Simulation summary

Crystal; System; Theory; Remark; Result
interstitial H in amorphous Ga-Zn oxide (Ga:Zn = 1:5); 150-atom sample no. 7; HISS + transition-state theory with r2SCAN prefactors; "a learned potential made the glass; the activation energy is too high, to judge by measurements"; "log10 D (cm²/s) at 100 °C, q = +1 -21.4; log10 D (cm²/s) at 200 °C, q = +1 -17.2; log10 D (cm²/s) at 300 °C, q = +1 -14.3; log10 D (cm²/s) at 400 °C, q = +1 -12.3"
missing oxygen atom in amorphous In-Ga-Zn oxide with In, Ga and Zn in the atomic ratio 4:2:3; sample #4, 168 atoms; HISS + transition-state theory with r2SCAN prefactors; "a learned potential made the glass; not checked against measurements"; "trap-limited defect diffusivity at 100 °C as log10(D in cm²/s), E_F at the CBM, trapping in charge state 0 -19.6; trap-limited defect diffusivity at 200 °C as log10(D in cm²/s), E_F at the CBM, trapping in charge state 0 -15.7; trap-limited defect diffusivity at 300 °C as log10(D in cm²/s), E_F at the CBM, trapping in charge state 0 -13.3; trap-limited defect diffusivity at 400 °C as log10(D in cm²/s), E_F at the CBM, trapping in charge state 0 -11.6"
an O vacancy in amorphous In-Ga-Zn oxide (In:Ga:Zn = 1:4:1); 174-atom sample no. 4; HSE06 + transition-state theory with r2SCAN prefactors; "a learned potential made the glass; not checked against measurements"; "log10 D (cm²/s) at 100 °C, q = +2 -15.0; log10 D (cm²/s) at 200 °C, q = +2 -12.0; log10 D (cm²/s) at 300 °C, q = +2 -10.1; log10 D (cm²/s) at 400 °C, q = +2 -8.8"
H interstitial in amorphous In-Ga-Zn-O (In:Ga:Zn = 1:2:1); sample #8, 171 atoms; DD-PBE0 + transition-state theory with r2SCAN prefactors; "a learned potential made the glass; the activation energy is too high, to judge by measurements"; "log10 D (cm²/s) at 100 °C, q = +1 -23.6; log10 D (cm²/s) at 200 °C, q = +1 -18.8; log10 D (cm²/s) at 300 °C, q = +1 -15.6; log10 D (cm²/s) at 400 °C, q = +1 -13.4"
an O vacancy in amorphous In-Ga-Zn oxide (In:Ga:Zn = 10:1:1); 177-atom sample no. 2; HSE06 + transition-state theory with r2SCAN prefactors; "a learned potential made the glass; not checked against measurements; the highest saddle's energy is only estimated"; "log10 D (cm²/s) at 100 °C, q = +2 -19.9; log10 D (cm²/s) at 200 °C, q = +2 -16.1; log10 D (cm²/s) at 300 °C, q = +2 -13.6; log10 D (cm²/s) at 400 °C, q = +2 -11.8"
missing oxygen atom in amorphous In-Ga-Zn oxide with In, Ga and Zn in the atomic ratio 2:1:2; sample #4, 161 atoms; DD-PBE0 + transition-state theory with r2SCAN prefactors; "a learned potential made the glass; not checked against measurements; corrected for the glass's own relaxation"; "log10 D (cm²/s) at 100 °C, q = +2 -21.3; log10 D (cm²/s) at 200 °C, q = +2 -17.0; log10 D (cm²/s) at 300 °C, q = +2 -14.3; log10 D (cm²/s) at 400 °C, q = +2 -12.4"
an O vacancy in amorphous In-Ga-Zn oxide (In:Ga:Zn = 2:3:1); 174-atom sample no. 6; HSE06 + transition-state theory with r2SCAN prefactors; "a learned potential made the glass; not checked against measurements; a lower path may be missing"; "trap-limited defect diffusivity at 100 °C as log10(D in cm²/s), E_F at the CBM, trapping in charge state 0 -24.8; trap-limited defect diffusivity at 200 °C as log10(D in cm²/s), E_F at the CBM, trapping in charge state 0 -19.9; trap-limited defect diffusivity at 300 °C as log10(D in cm²/s), E_F at the CBM, trapping in charge state 0 -16.7; trap-limited defect diffusivity at 400 °C as log10(D in cm²/s), E_F at the CBM, trapping in charge state 0 -14.4"
missing oxygen atom in amorphous In-Ga-Zn oxide with In, Ga and Zn in the atomic ratio 3:2:1; sample #5, 174 atoms; HSE06 + transition-state theory with r2SCAN prefactors; "a learned potential made the glass; not checked against measurements"; "log10 D (cm²/s) at 100 °C, q = +2 -19.0; log10 D (cm²/s) at 200 °C, q = +2 -15.2; log10 D (cm²/s) at 300 °C, q = +2 -12.7; log10 D (cm²/s) at 400 °C, q = +2 -11.0"
H_i defect in amorphous In-Zn oxide, cation ratio In:Zn = 5:1; sample #6, 174 atoms; HISS + transition-state theory with r2SCAN prefactors; "a learned potential made the glass; the activation energy is too high, to judge by measurements; the highest saddle's energy is only estimated"; "log10 D (cm²/s) at 100 °C, q = +1 -18.5; log10 D (cm²/s) at 200 °C, q = +1 -14.9; log10 D (cm²/s) at 300 °C, q = +1 -12.4; log10 D (cm²/s) at 400 °C, q = +1 -10.7"
interstitial H in loosely packed, low-density amorphous InGaZnO₄ (4.75 g/cm³); sample #5, 168 atoms; HSE06 (relaxed in HSE06) + transition-state theory with r2SCAN prefactors; "a learned potential made the glass; the activation energy is too high, to judge by measurements"; "log10 D (cm²/s) at 100 °C, q = +1 -21.8; log10 D (cm²/s) at 200 °C, q = +1 -17.4; log10 D (cm²/s) at 300 °C, q = +1 -14.6; log10 D (cm²/s) at 400 °C, q = +1 -12.6"
interstitial H in amorphous Ga-Zn oxide (Ga:Zn = 5:1); 174-atom sample no. 8; r2SCAN + transition-state theory; "a learned potential made the glass; the activation energy is too high, to judge by measurements"; "trap-limited defect diffusivity at 100 °C as log10(D in cm²/s), E_F at the CBM, trapping in charge state -1 -17.4; trap-limited defect diffusivity at 200 °C as log10(D in cm²/s), E_F at the CBM, trapping in charge state -1 -13.9; trap-limited defect diffusivity at 300 °C as log10(D in cm²/s), E_F at the CBM, trapping in charge state -1 -11.6; trap-limited defect diffusivity at 400 °C as log10(D in cm²/s), E_F at the CBM, trapping in charge state -1 -10.0"
missing oxygen atom in amorphous In-Ga-Zn oxide with In, Ga and Zn in the atomic ratio 3:1:1; sample #7, 168 atoms; HISS + transition-state theory with r2SCAN prefactors; "a learned potential made the glass; not checked against measurements; corrected for the glass's own relaxation"; trap-limited defect diffusivity at 300 °C as log10(D in cm²/s), E_F at the CBM, trapping in charge state 0 -10.9
H_i defect in amorphous Ga-Zn oxide, cation ratio Ga:Zn = 1:1; sample #6, 162 atoms; HISS + transition-state theory with r2SCAN prefactors; "a learned potential made the glass; the activation energy is too high, to judge by measurements"; "log10 D (cm²/s) at 100 °C, q = +1 -19.5; log10 D (cm²/s) at 200 °C, q = +1 -15.8; log10 D (cm²/s) at 300 °C, q = +1 -13.3; log10 D (cm²/s) at 400 °C, q = +1 -11.6"
missing oxygen atom in amorphous In-Ga-Zn oxide with In, Ga and Zn in the atomic ratio 5:1:6; sample #4, 162 atoms; HSE06 (relaxed in HSE06) + transition-state theory with r2SCAN prefactors; "a learned potential made the glass; not checked against measurements"; "log10 D (cm²/s) at 100 °C, q = +2 -18.9; log10 D (cm²/s) at 200 °C, q = +2 -15.2; log10 D (cm²/s) at 300 °C, q = +2 -12.7; log10 D (cm²/s) at 400 °C, q = +2 -11.0"
missing oxygen atom in amorphous In-Ga-Zn oxide with In, Ga and Zn in the atomic ratio 1:3:6; sample #5, 154 atoms; HSE06 (relaxed in HSE06) + transition-state theory with r2SCAN prefactors; "a learned potential made the glass; not checked against measurements"; "log10 D (cm²/s) at 100 °C, q = +2 -22.8; log10 D (cm²/s) at 200 °C, q = +2 -18.2; log10 D (cm²/s) at 300 °C, q = +2 -15.2; log10 D (cm²/s) at 400 °C, q = +2 -13.1"
interstitial H in amorphous Ga-Zn oxide (Ga:Zn = 2:1); mean over samples; HSE06 (relaxed in HSE06) + transition-state theory with r2SCAN prefactors; "a learned potential made the glass; the activation energy is too high, to judge by measurements"; "trap-limited defect diffusivity at 100 °C as log10(D in cm²/s), E_F at the CBM, trapping in charge state -1 -19.2; trap-limited defect diffusivity at 200 °C as log10(D in cm²/s), E_F at the CBM, trapping in charge state -1 -15.4; trap-limited defect diffusivity at 300 °C as log10(D in cm²/s), E_F at the CBM, trapping in charge state -1 -12.9; trap-limited defect diffusivity at 400 °C as log10(D in cm²/s), E_F at the CBM, trapping in charge state -1 -11.2"